Calculated properties

HSE06-D3(BJ)//r2SCAN+rVV10 with a ωB97M-V cluster correction predicts that the reaction O-MoCl4* + N2H4 → O-MoCl3(NHNH2)* + HCl (co-reactant's ligand exchange; following O-H* + MoCl5 → O-MoCl4* + HCl; the grafted Mo is bonded to one O of the surface) on α-cristobalite SiO2(101) with single silanols (one OH per surface Si) at 4.9 per nm² (lateral cell area of 1.63 nm²) (remark: r2SCAN+rVV10 missed its lab check on barriers; a lower path may exist) has an activation barrier relative to the adsorbed state of 1.57 eV and a TS energy vs. separated reactants of -0.09 eV. r2SCAN+rVV10 gives the reaction Si-H* + SiH3Me → Si-SiH2Me* + H2 (SiH3Me = methylsilane) on H/Si(100)-(2×1) at one H per dimer atom (slab cell with a surface area of 1.18 nm²) (remark: this method missed its lab check on barriers) an activation energy from the adsorbed state of 2.36 eV and an apparent activation energy relative to the separated reactants of 2.12 eV.